First-principles data

The N_O–Ge_Al pair in alpha-Al2O3 (defect charge +1, electron spin 1/2, point symmetry ~C1) was studied in DD-PBE0 on HSE06 geometries, where its net spin on all the Al atoms equals 0.02 electrons, its net spin on all the Ge atoms equals 0.00 electrons, its net spin on all the N atoms equals 0.83 electrons and its net spin on all the O atoms equals 0.15 electrons. Within HSE06, Hf_Al in AlN (q = 0, S = 1/2, approximate Cs symmetry) is found to have a net spin on all the Al atoms of 0.35 electrons, a net spin on all the Hf atoms of 0.33 electrons and a net spin on all the N atoms of 0.32 electrons. The Y_Hf–Al_Zr pair in ordered Hf0.5Zr0.5O2 (No. 7) (polar orthorhombic, layer-by-layer Hf/Zr ordering on (001), defect charge -1, total spin 1/2, defect point group ≈ C1) was studied in HSE06 (remark: this charge is never the stable one), where its net spin on all the Al atoms equals -0.01 electrons, its net spin on all the Hf atoms equals 0.00 electrons, its net spin on all the O atoms equals 1.03 electrons, its net spin on all the Y atoms equals 0.00 electrons and its net spin on all the Zr atoms equals -0.01 electrons. The N_O–Al_Hf pair in HfO2 (No. 29) (net charge +1, electron spin 1/2, host O site with 3 bonds to Hf averaging 2.10 Å, symmetry close to C1) was studied in HSE06 (remark: the electron may be partly the host's own), where its net spin on all the Al atoms equals 0.00 electrons, its net spin on all the Hf atoms equals 0.01 electrons, its net spin on all the N atoms equals 0.81 electrons and its net spin on all the O atoms equals 0.18 electrons.